Calculated properties

Crystal & Symmetry & System & Method & Result \\
\hline
rutile stannic oxide & P4$_2$/mnm & -1% uniaxial strain parallel to [001] & DFT-r2SCAN & lowest zone-center optical phonon frequency (negative if imaginary) 115.8 1/cm \\
Rb2SiP2 & Ibam & - & DFT-PBEsol & K$_0$ 23 GPa \\